DFT results

According to DFT (PBE), Hf2ZrTiN4 in No. 8 has a lattice constant a of 10.53 Å, a b of 3.181 Å, a c of 5.517 Å, a mass density of 10.08 g/cc, a mean NN distance of 2.223 Å and a β (conventional cell) of 99.99 °.